Computed values

Q: What does r²SCAN + T-matrix and Boltzmann transport give for lithium substituting for silicon (LiSi) in 3C-carborundum (defect charge -1, spin moment 2 μB, concentration 1·10²⁰ cm⁻³, neglecting scattering by free electrons and holes) (remark: this method missed its lab check on dopants that give free carriers; the defect's scattering is probably a little low; leaves out scattering by the defect's spin or reorientation; may not be converged in the phonon mesh; rough, as its electronic state depends on the k-points)?
A: The LTC at room temperature with the defect modelled solely by changes in interatomic force constants is 222 W/m·K.

Task: estimate the PBEsol (partly with r²SCAN force constants) + T-matrix and Boltzmann transport result for potassium substituting for indium (KIn) in ZnInGaO4 (IGZO) (R3m) (ordered host, 1×10²⁰ defects per cm³ in charge state -2, excluding free-carrier scattering) (remark: the same calculation in r2SCAN missed its lab check on dopants that give free carriers; the defect's scattering is probably a little low; the real, disordered material conducts heat much less well).
Answer: lattice thermal conductivity perpendicular to the c axis at room temperature 21.9 W/m·K and c-axis lattice thermal conductivity κL at room temperature 15.1 W/m·K

Q: What does r²SCAN + T-matrix and Boltzmann transport give for nickel substituting for gallium (NiGa) in β-gallium sesquioxide (C2/m) (direction-averaged, octahedral Ga position, defect charge +1, N_defect = 1 x 10^20 cm^-3, carrier scattering of phonons omitted) (remark: this method missed its lab check on dopants that give free carriers; the defect's scattering is probably a little low; the change in the bonds probably reaches beyond the atoms calculated)?
A: The LTC at room temperature with the defect modelled solely by changes in interatomic force constants is 17.6 W/m·K.